Simulation summary

| Crystal | Symmetry | Functional | Result |
|---|---|---|---|
| MgCo$_2$P$_2$O$_8$F$_2$ | P-1 | r2SCAN+U | electron DOS effective mass 24 m0; 300 K effective density of conduction-band states N$_C$ 3e+21 per cm³; CB1–CB2 separation within the CBM spin channel 0.08 eV; effective mass of a hole (m*$_h$) 5.9 m0; hole density-of-states effective mass 8.7 m0; N$_V$ (300 K) 6.4e+20 per cm³ |
| C$_2$H$_4$O$_2$N$_2$ | P2$_1$/c | r2SCAN+rVV10 | electron DOS effective mass 1.3 m0; 300 K effective density of conduction-band states N$_C$ 3.6e+19 per cm³; splitting between the lowest and second-lowest conduction bands 0.69 eV; effective mass of a hole (m*$_h$) 3.0 m0; hole density-of-states effective mass 4.3 m0; N$_V$ (300 K) 2.2e+20 per cm³ |
| rhodium vanadate (RhVO$_4$) | Cmcm | DFT (r2SCAN) | electron DOS effective mass 2.0 m0; 300 K effective density of conduction-band states N$_C$ 7.4e+19 per cm³; splitting between the lowest and second-lowest conduction bands 0.55 eV; effective mass of a hole (m*$_h$) 1.8 m0; hole density-of-states effective mass 3.5 m0; N$_V$ (300 K) 1.7e+20 per cm³ |
| Bi$_6$MgO$_{16}$S$_2$ | C2 | DFT (r2SCAN) | electron DOS effective mass 0.80 m0; 300 K effective density of conduction-band states N$_C$ 1.8e+19 per cm³; splitting between the lowest and second-lowest conduction bands 0.55 eV; effective mass of a hole (m*$_h$) 6.0 m0; hole density-of-states effective mass 8.5 m0; N$_V$ (300 K) 6.2e+20 per cm³ |
| Zr$_2$CdNaF$_{11}$ | C2/m | DFT (r2SCAN) | electron DOS effective mass 16 m0; 300 K effective density of conduction-band states N$_C$ 1.6e+21 per cm³; splitting between the lowest and second-lowest conduction bands 0.08 eV; effective mass of a hole (m*$_h$) 3.0 m0; hole density-of-states effective mass 10 m0; N$_V$ (300 K) 8.2e+20 per cm³ |
| CdLa$_2$B$_{10}$O$_{19}$ | C2 | DFT (r2SCAN) | electron DOS effective mass 10 m0; 300 K effective density of conduction-band states N$_C$ 8.1e+20 per cm³; splitting between the lowest and second-lowest conduction bands 0.01 eV; effective mass of a hole (m*$_h$) 18 m0; hole density-of-states effective mass 14 m0; N$_V$ (300 K) 1.3e+21 per cm³ |
| SnMnKCl$_5$ | C2/c | r2SCAN+U+rVV10 | electron DOS effective mass 3.0 m0; 300 K effective density of conduction-band states N$_C$ 1.3e+20 per cm³; CB1–CB2 separation within the CBM spin channel 0.12 eV; effective mass of a hole (m*$_h$) 1.7 m0; hole density-of-states effective mass 2.4 m0; N$_V$ (300 K) 9.4e+19 per cm³ |
| RhSrRa$_2$O$_6$ | Fm-3m | DFT (r2SCAN) | electron DOS effective mass 1.1 m0; 300 K effective density of conduction-band states N$_C$ 2.8e+19 per cm³; CB1–CB2 separation within the CBM spin channel 0.39 eV; effective mass of a hole (m*$_h$) 3.8 m0; hole density-of-states effective mass 5.7 m0; N$_V$ (300 K) 3.4e+20 per cm³ |
| lanthanum fluoride (LaF$_3$) | P6$_3$cm | DFT (r2SCAN) | electron DOS effective mass 46 m0; 300 K effective density of conduction-band states N$_C$ 7.9e+21 per cm³; splitting between the lowest and second-lowest conduction bands 0.00 eV; effective mass of a hole (m*$_h$) 2.5 m0; hole density-of-states effective mass 3.5 m0; N$_V$ (300 K) 1.6e+20 per cm³ |
| CeNa$_2$KBr$_6$ | R3 | r2SCAN+U | electron DOS effective mass 40 m0; 300 K effective density of conduction-band states N$_C$ 6.3e+21 per cm³; CB1–CB2 separation within the CBM spin channel 0.00 eV; E$_{CBM}$(opposite spin) − E$_{CBM}$ 0.85 eV; hole density-of-states effective mass 23 m0; N$_V$ (300 K) 2.8e+21 per cm³ |
| Li2SnTeO6 | Pnn2 | DFT (r2SCAN) | electron DOS effective mass 0.46 m0; 300 K effective density of conduction-band states N$_C$ 7.7e+18 per cm³; splitting between the lowest and second-lowest conduction bands 1.59 eV; effective mass of a hole (m*$_h$) 2.8 m0; hole density-of-states effective mass 3.8 m0; N$_V$ (300 K) 1.8e+20 per cm³ |
| ThCu$_2$K$_2$Se$_4$ | C2/m | r2SCAN+rVV10 | electron DOS effective mass 1.1 m0; 300 K effective density of conduction-band states N$_C$ 2.9e+19 per cm³; splitting between the lowest and second-lowest conduction bands 0.90 eV; effective mass of a hole (m*$_h$) 0.99 m0; hole density-of-states effective mass 2.4 m0; N$_V$ (300 K) 9.3e+19 per cm³ |
| NiCu$_2$Ba$_2$F$_{12}$ | P-1 | r2SCAN+U | electron DOS effective mass 2.7 m0; 300 K effective density of conduction-band states N$_C$ 1.1e+20 per cm³; CB1–CB2 separation within the CBM spin channel 0.32 eV; E$_{CBM}$(opposite spin) − E$_{CBM}$ 4.34 eV; effective mass of a hole (m*$_h$) 5.4 m0; hole density-of-states effective mass 3.3 m0 |
| Pa$_2$BaRb$_2$O$_7$ | I4/mmm | DFT (r2SCAN) | electron DOS effective mass 10 m0; 300 K effective density of conduction-band states N$_C$ 8.3e+20 per cm³; splitting between the lowest and second-lowest conduction bands 0.00 eV; effective mass of a hole (m*$_h$) 3.7 m0; hole density-of-states effective mass 3.2 m0; N$_V$ (300 K) 1.4e+20 per cm³ |
| Cs5TaS4Br2 | Amm2, orthorhombic | r2SCAN+rVV10 | electron DOS effective mass 1.8 m0; 300 K effective density of conduction-band states N$_C$ 5.8e+19 per cm³; splitting between the lowest and second-lowest conduction bands 0.04 eV; effective mass of a hole (m*$_h$) 4.2 m0; hole density-of-states effective mass 10 m0; N$_V$ (300 K) 8e+20 per cm³ |
| PtAgRbBr$_6$ | P312 | r2SCAN+rVV10 | electron DOS effective mass 7.7 m0; 300 K effective density of conduction-band states N$_C$ 5.4e+20 per cm³; splitting between the lowest and second-lowest conduction bands 0.07 eV; effective mass of a hole (m*$_h$) 8.9 m0; hole density-of-states effective mass 8.8 m0; N$_V$ (300 K) 6.6e+20 per cm³ |
| Ba2EuCmO6 | Fm-3m | DFT (r2SCAN) | electron DOS effective mass 5.8 m0; 300 K effective density of conduction-band states N$_C$ 3.5e+20 per cm³; CB1–CB2 separation within the CBM spin channel 0.01 eV; E$_{CBM}$(opposite spin) − E$_{CBM}$ 2.46 eV; effective mass of a hole (m*$_h$) 0.96 m0; hole density-of-states effective mass 4.1 m0 |
| Co2CrO5 | C2/c | r2SCAN+U | electron DOS effective mass 7.2 m0; 300 K effective density of conduction-band states N$_C$ 4.8e+20 per cm³; CB1–CB2 separation within the CBM spin channel 0.12 eV; effective mass of a hole (m*$_h$) 1.9 m0; hole density-of-states effective mass 2.6 m0; N$_V$ (300 K) 1e+20 per cm³ |
| Zn$_2$GeTe$_4$ | I-42m | r2SCAN+rVV10 | electron DOS effective mass 0.46 m0; 300 K effective density of conduction-band states N$_C$ 7.8e+18 per cm³; splitting between the lowest and second-lowest conduction bands 1.48 eV; effective mass of a hole (m*$_h$) 0.58 m0; hole density-of-states effective mass 1.7 m0; N$_V$ (300 K) 5.3e+19 per cm³ |
| Sr2BiMnS5 | Cmc21 | DFT (r2SCAN) | electron DOS effective mass 2.4 m0; 300 K effective density of conduction-band states N$_C$ 9.5e+19 per cm³; CB1–CB2 separation within the CBM spin channel 0.18 eV; effective mass of a hole (m*$_h$) 5.7 m0; hole density-of-states effective mass 7.1 m0; N$_V$ (300 K) 4.7e+20 per cm³ |
| Rb$_3$OBr | Pm-3m | r2SCAN+rVV10 | electron DOS effective mass 0.36 m0; 300 K effective density of conduction-band states N$_C$ 5.4e+18 per cm³; splitting between the lowest and second-lowest conduction bands 1.36 eV; effective mass of a hole (m*$_h$) 1.4 m0; hole density-of-states effective mass 5.1 m0; N$_V$ (300 K) 2.8e+20 per cm³ |
| AcMgGeCl | R-3m | r2SCAN+rVV10 | electron DOS effective mass 1.9 m0; 300 K effective density of conduction-band states N$_C$ 6.7e+19 per cm³; splitting between the lowest and second-lowest conduction bands 0.26 eV; effective mass of a hole (m*$_h$) 1.9 m0; hole density-of-states effective mass 4.3 m0; N$_V$ (300 K) 2.2e+20 per cm³ |
| PuU$_2$Rb$_2$Te$_6$ | C2/m | r2SCAN+rVV10 | electron DOS effective mass 5.3 m0; 300 K effective density of conduction-band states N$_C$ 3.1e+20 per cm³; CB1–CB2 separation within the CBM spin channel 0.19 eV; effective mass of a hole (m*$_h$) 3.8 m0; hole density-of-states effective mass 7.4 m0; N$_V$ (300 K) 5.1e+20 per cm³ |
| K$_2$CsTeCl | Cmcm | r2SCAN+rVV10 | electron DOS effective mass 0.36 m0; 300 K effective density of conduction-band states N$_C$ 5.5e+18 per cm³; splitting between the lowest and second-lowest conduction bands 1.14 eV; effective mass of a hole (m*$_h$) 1.7 m0; hole density-of-states effective mass 5.2 m0; N$_V$ (300 K) 2.9e+20 per cm³ |